crystal & space group & system & method & remark & result \\
\hline
PdNiGaAs & Pmn21 & (010) surface, 5.6 Å film & PBEsol & doubtful & density of states within about 0.2 eV of the Fermi energy 0.470 states/eV per atom \\
WMo3SeTe7 & Pm & sheet, 2 layers & PBE+D3(BJ) & - & density of states within about 0.2 eV of the Fermi energy 0.312 states/eV per atom \\
orthorhombic PdAuSn$_8$ (010) surface & C222, orthorhombic & thickness t = 11.5 Å & revPBE & - & density of states within about 0.2 eV of the Fermi energy 0.435 states/eV per atom \\
tetragonal Hf$_2$MnCo (110) surface & P4/mmm, tetragonal & thickness t = 6.6 Å & LDA (VWN) & doubtful & density of states within about 0.2 eV of the Fermi energy 1.565 states/eV per atom \\
orthorhombic ordered TiSi$_{0.5}$Ge$_{0.5}$ (100) surface & Pmn2$_1$, orthorhombic & thickness t = 9.2 Å & rSCAN & - & density of states within about 0.2 eV of the Fermi energy 0.499 states/eV per atom \\
EuCd2As2 & P-3m1 & - & PBEsol & doubtful & density of states within about 0.2 eV of the Fermi energy 0.267 states/eV per atom; electron spin polarization in an energy window around E$_F$ 84.04 % \\
CuSn4 & Ccce & - & PBE & - & density of states within about 0.2 eV of the Fermi energy 0.466 states/eV per atom; shear modulus (VRH average) 15.07 GPa; modulus of elasticity (Hill average) 41.20 GPa; Poisson's ratio (Voigt–Reuss–Hill average) 0.367; longitudinal acoustic velocity (polycrystalline average) 3.144 km s⁻¹; S-wave velocity of the polycrystalline material 1.443 km s⁻¹ \\
orthorhombic CoNiGeSi (110) surface & Pmm2, orthorhombic & thickness t = 6.7 Å & r2SCAN & - & density of states within about 0.2 eV of the Fermi energy 0.618 states/eV per atom \\
monoclinic ordered W$_{0.5}$Mo$_{0.5}$Si$_2$ (100) surface & C2/m, monoclinic & thickness t = 7.9 Å & PBE & - & density of states within about 0.2 eV of the Fermi energy 0.556 states/eV per atom \\
tetragonal V$_2$CrFe (110) surface & P4/mmm, tetragonal & thickness t = 8.1 Å & PBEsol & doubtful & density of states within about 0.2 eV of the Fermi energy 1.162 states/eV per atom \\
FeSi-type RhGe (001) surface & - & thickness t = 9.7 Å & r2SCAN & - & density of states within about 0.2 eV of the Fermi energy 0.508 states/eV per atom \\
WMoN & P2/m & - & r2SCAN & - & density of states within about 0.2 eV of the Fermi energy 0.523 states/eV per atom \\
Ni & Fm-3m & (311) surface, 5.2 Å film & LDA & - & density of states within about 0.2 eV of the Fermi energy 1.837 states/eV per atom; electron spin polarization in an energy window around E$_F$ -74.40 %; highest spin moment of any atom 0.679 μB \\
tetragonal VMoC (100) surface & I-4m2, tetragonal & thickness t = 4.2 Å & LDA & - & density of states within about 0.2 eV of the Fermi energy 0.990 states/eV per atom \\
δ′-Ti$_2$N & I4$_1$/amd, tetragonal & - & LDA & - & density of states within about 0.2 eV of the Fermi energy 0.413 states/eV per atom \\
Ag3In & - & (111) film, about 10 Å thick, with Cd for the outermost Ag & PBEsol & - & density of states within about 0.2 eV of the Fermi energy 0.268 states/eV per atom \\
monoclinic ordered Sn$_{0.75}$Ge$_{0.25}$ & C2/c, monoclinic & - & PBEsol & - & density of states within about 0.2 eV of the Fermi energy 0.502 states/eV per atom \\
TiSi & - & (010) film, about 8 Å thick, with Ta for the outermost Ti & PBEsol & - & density of states within about 0.2 eV of the Fermi energy 0.671 states/eV per atom \\
trigonal PtCuSn$_2$ & P-3m1, trigonal & - & LDA & - & density of states within about 0.2 eV of the Fermi energy 0.351 states/eV per atom; average v$_F$ 9.342 10⁵ m/s \\
orthorhombic FeCoB$_2$ (010) surface & Pmc2$_1$, orthorhombic & thickness t = 11.7 Å & PBEsol & - & density of states within about 0.2 eV of the Fermi energy 0.730 states/eV per atom; electron spin polarization in an energy window around E$_F$ -38.81 %; highest spin moment of any atom 2.056 μB \\
orthorhombic ordered NbAs$_{0.5}$P$_{0.5}$ & Imm2, orthorhombic & - & revPBE & doubtful & density of states within about 0.2 eV of the Fermi energy 0.174 states/eV per atom; average v$_F$ 3.149 10⁵ m/s \\
TiW & P21/m & (001) surface, 20.5 Å film & PBE & - & density of states within about 0.2 eV of the Fermi energy 1.259 states/eV per atom \\
tetragonal MoFeCuMg (110) surface & P4mm, tetragonal & thickness t = 3.7 Å & RPBE & - & density of states within about 0.2 eV of the Fermi energy 0.625 states/eV per atom; electron spin polarization in an energy window around E$_F$ -23.84 %; highest spin moment of any atom 2.582 μB \\
rock-salt TiC (001) surface & Fm-3m, cubic & thickness t = 8.6 Å & PBEsol & - & density of states within about 0.2 eV of the Fermi energy 0.180 states/eV per atom \\